First-principles data

Task: estimate the DFT-r2SCAN result for aluminum nitride (AlN).
Answer: electron band mass 0.32 mₑ